Cd5(BO3)3F [Cm]
functional: r2SCAN shifted to the HSE06 gap
principal refractive index at 589 nm (axis inclined 14° to c): 1.79
index of refraction along b at a wavelength of 589 nm: 1.83
refractive index at 589 nm in a direction 24° from the a axis: 1.86

Cs₂S₂O₃·H₂O [#12]
functional: r2SCAN
elastic tensor component C46: 1.5 GPa

FeTaO₄ (iron(III) tantalate) [#12]
functional: r2SCAN+U
log-log slope of magnetic moment versus volume: 0.08
bulk modulus: 187 GPa

hexagonal praseodymium hydroxide
functional: HSE06
remark: 4f levels left out
calculated E_g^dir: 5.39 eV